crystal	system	method	remark	s contribution to the local spin moment in the PAW sphere [electrons]	p-orbital spin population in the atom's PAW sphere [electrons]	d contribution to the atomic spin moment inside the PAW sphere [electrons]
reduced-density amorphous InGaZnO4 (ρ = 4.75 g cm⁻³)	Zn atom (neighbours O at 1.89, 1.90 and 2.04 Å; nearest metal In at 2.83 Å; 1.87 Å from the defect) at an O vacancy (charge +1; the missing O was bonded to 1 In, 1 Ga and 1 Zn; nearest metals Zn at 1.9 Å, In at 2.1 Å, Ga at 2.1 Å, Ga at 3.1 Å and Zn at 3.7 Å)	LAK on r2SCAN geometries	a learned potential made the glass; this form is never the stable one in HSE06	0.014	0.021	0.013